Crystal & Space group & System & Functional & Remark & Result \\
\hline
diamond (carbon) & - & complex of a substitutional B impurity and a vacancy, net spin moment: 2 μB for charge -1, 1 μB for charge -2 & r2SCAN & the pair isn't bound at some charges; such barriers missed their lab check, and real ones can be far lower & Marcus barrier for electron capture in charge state -1 0.29 eV \\
amorphous In-Ga-O with In:Ga = 1:1 & - & Ga atom (bonded to 4 O at 1.85 to 1.89 Å), undefected host, quenched structure no. 6 & HSE06 on r2SCAN geometries & such values missed their lab check; a learned potential made the glass & ⁷¹Ga quadrupole coupling C_Q (eQV_zz/h) -6.8 MHz \\
cation-codoped polar orthorhombic Hf0.5Zr0.5O2 containing Al (12.5% of cation sites) and Mo (6.25% of cation sites) & - & zero stress, single Hf13Zr13Al4Mo2O64 SQS, homogeneous polarization switching via Pbcm, O ions crossing the cation planes & r2SCAN+rVV10 & - & volume per cation site (TS) 31.93 Å^3; theoretical band-gap energy (at the transition state) 1.3 eV \\
amorphous In-Zn-O with In:Zn = 1:1 & - & O atom (bonded to 3 In and 1 Zn; 2.90 Å from the defect) at an O vacancy (charge +2; the missing O was bonded to 2 In and 2 Zn; nearest metals Zn at 2.1 Å, In at 2.3 Å, Zn at 2.5 Å, In at 3.0 Å and In at 3.6 Å) & LAK on r2SCAN geometries & such values missed their lab check; a learned potential made the glass; includes a lasting rearrangement of the glass & C_Q(¹⁷O) 1.97 MHz \\
the aqueous cleavage of the Si-Si bond of SiHF2-SiH3 (a cluster model of silicon) by HF2⁻ with NH4⁺ & - & 3 further explicit waters, etchant at 1 mol/L, its parts already together, associative path & ωB97M-V/SMD//B3LYP-D4 & this method missed its lab check & ΔG of the reactant complex vs. separated reactants (25 °C) 21.6 kJ mol⁻¹; Gibbs free energy of the first transition state (Si-F bond formation) relative to the separated reactants at 25 °C 22.3 kJ mol⁻¹; relative Gibbs energy of intermediate 1 (adduct, 25 °C, separated reactants = 0) -2.2 kJ mol⁻¹; Gibbs free energy of TS2 (Si–F bond formation with H transfer) relative to the separated reactants at 25 °C 31.1 kJ mol⁻¹; G(INT2, adduct) − G(separated reactants) at 25 °C 23.6 kJ mol⁻¹; ΔG_rel(TS3) vs. separated reactants, Si-Si dissociation, 25 °C 59.2 kJ mol⁻¹ \\
the reaction Si3H8* → SiH3SiH2* + SiH3* on Si-terminated IrSi(011) (axes b < a < c) precovered with 7.6 Si per nm² & - & 1.57 nm² cell & optB88-vdW//rev-vdW-DF2 & not checked against measurements & reaction energy relative to isolated adsorbed species, without coadsorbate interactions -1.11 eV \\
gaseous SrF & - & name: strontium monofluoride & binary-encounter-Bethe (BEB) theory on G0W0 levels//ωB97X-D3(BJ) & not checked against measurements & Maxwell-averaged electron ionisation rate coefficient ⟨σv⟩ at T_e = 2 eV 3.2e-15 m³/s; Maxwell-averaged electron ionisation rate coefficient ⟨σv⟩ at T_e = 3 eV 1.1e-14 m³/s; Maxwell-averaged electron ionisation rate coefficient ⟨σv⟩ at T_e = 5 eV 3.1e-14 m³/s; Maxwell-averaged electron ionisation rate coefficient ⟨σv⟩ at T_e = 10 eV 8.2e-14 m³/s \\
zirconium(IV) carbide & #225 & Rh diffusion via vacancies, substitutional on the Zr site, paired with V_Zr & r2SCAN & this method missed its lab check; a lower path may be missing & diffusion activation energy at constant vacancy concentration 3.47 eV \\
migration of Ta along a Σ3 [1-10](111) symmetric tilt grain boundary in fcc-Cu & - & - & PBEsol & the same calculation in r2SCAN missed its lab check & relative stability of substitutional Ta (energy above the lowest-energy Ta state there) 0.00 eV; E(Ta_Cu + V_Cu pair) − E(most stable Ta state there) 1.17 eV \\
amorphous Ga-Zn-O with Ga:Zn = 5:1 & - & O atom (bonded to 3 Ga and 1 Zn at 1.87 to 2.42 Å), undefected host, quenched structure no. 6 & HSE06 on r2SCAN geometries & such values missed their lab check; a learned potential made the glass & C_Q(¹⁷O) 4.84 MHz \\
V_N–O complex near the Si(001)/Si3N4 interface & - & d_int = 0.3 Å (in a-Si3N4, from interface #1) & HSE06 & one site in one model; the carrier is trapped on other atoms nearby; the defect moves or rebonds away from this site; includes a wider rearrangement of the stack; not checked against measurements & binding energy of O relative to a free O atom (positive if bound), charge state 0 before and after binding 8.86 eV \\
gas-phase reaction Si(OCH3)3(CH2CH2CH3) + cyclo[NHSiH2NHSiH2] → Si(OCH3)2(CH2CH2CH3)(NHSiH2NHSiH2OCH3) & - & second reactant: a molecular model of a silazane ring of two Si; surface modeled: silicon nitride & ωB97X-D3(BJ) & - & R_Si–O (reacting bond in reactant 1) 1.64 Å; MBO(Si–O) for the reacting bond in the first reactant 1.21; atomic charge of Si in the first reactant from Hirshfeld population analysis 0.51 e \\
Pd2Si & P-62m & Al on Si's site, the lowest of the inequivalent sites, rich limits set by the pure elements or spontaneous vacancies, ignoring other compounds & RPBE on r2SCAN geometries & not checked against measurements & heat of solution of bulk aluminum at the Pd-rich limit -2.46 eV; heat of solution of bulk aluminum at the Si-rich limit -0.47 eV \\
ordered Ga0.75Al0.25P & #215 & substitutional H on the P site, ordered phase of the alloy & DD-RSH-CAM & - & minimum H–Ga interatomic distance in charge state -2 1.60 Å; off-center distance of the H dopant, charge state -2 1.04 Å \\
amorphous GeO2 network & - & reaction Ge-O + CH3OH → Ge-OCH3 + H-O of one molecule with one Ge-O bond, one representative site, d(Ge–O) = 1.76 Å, ∠Ge–O–Ge = 116°, attacked Ge bound to 4 O, leaving O to 2 Ge & r2SCAN+rVV10 & a learned potential made the glass; the highest of 2 saddles; a higher saddle may lie on the way & ZPE correction to the barrier measured from the separated reactants (free gas and empty glass) -0.02 eV \\
Cu(dmap)2(ads) → Cu(CH3N(CH3)CH2CH(CH2)O)(dmap)(ads) + H(ads) on θ-CuAl2(001) with Al termination and 3.8 CH3/nm² preadsorbed & - & 1.83 nm² cell, dmap: 1-dimethylamino-2-propoxide & r2SCAN+rVV10//rev-vdW-DF2 & the same calculation in rev-vdW-DF2 missed its lab check on clean surfaces' barriers; the surface itself rearranges; the layer rearranges into a higher form than its reference, and a lower one may exist; a pose with a barely broken bond is lower; an adsorbed state may be short-lived; the search may have missed a lower arrangement of the layer & E_a from the adsorbed reactant 1.52 eV \\